At the r2SCAN+D4 level, HfPo<sub>2</sub> (P-3m1, #164) shows an E<sub>form</sub> of -0.66 eV per atom. At the r²SCAN level, Ca5Si2O8F2 (P21/c) shows an E<sub>form</sub> of -3.49 eV per atom. At the r2SCAN+U+rVV10 level, aluminum monoiodide (Cmcm, #63) (NM calculation) shows an E<sub>form</sub> of 0.00 eV per atom. According to r2SCAN+rVV10, Cs2Ta2Te3S3 (P2221, no. 17) has an E<sub>form</sub> of -1.05 eV per atom. At the HSE level, La<sub>3</sub>ThW<sub>6</sub>O<sub>24</sub> (P-1, #2) shows an E<sub>form</sub> of -2.68 eV per atom. According to r²SCAN, U2SbN2 (I4/mmm) has an E<sub>form</sub> of -1.49 eV per atom. According to r²SCAN, Sc<sub>4</sub>TeS<sub>4</sub> (I4/m, #87) has an E<sub>form</sub> of -2.02 eV per atom. At the GGA-PBEsol level, Zr<sub>5</sub>Pb<sub>3</sub>O (P6<sub>3</sub>/mcm, #193) shows an E<sub>form</sub> of -0.86 eV per atom. According to r2SCAN+rVV10, LiAgCdSiO<sub>4</sub> (I-4, #82) has an E<sub>form</sub> of -1.96 eV per atom. At the r2SCAN+rVV10 level, Na<sub>2</sub>HfTe<sub>3</sub> (C2/m, #12) shows an E<sub>form</sub> of -1.09 eV per atom. At the r²SCAN level, DyTiFe11 (Imm2) shows an E<sub>form</sub> of -0.04 eV per atom. At the r²SCAN level, Mn<sub>3</sub>Pd<sub>6</sub>Bi (C2/m, #12) shows an E<sub>form</sub> of -0.40 eV per atom. At the r2SCAN+U level, orthorhombic CaVO<sub>3</sub> (Pnma, #62) shows an E<sub>form</sub> of -2.94 eV per atom. At the HSEsol level, CdBe<sub>3</sub>Se<sub>4</sub> (P2<sub>1</sub>, #4) shows an E<sub>form</sub> of -0.87 eV per atom. At the r²SCAN level, MgSi<sub>2</sub>B<sub>12</sub> (Imma, #74) shows an E<sub>form</sub> of -0.06 eV per atom. According to r²SCAN, CdSnS<sub>2</sub> (Pnma, #62) has an E<sub>form</sub> of -0.61 eV per atom.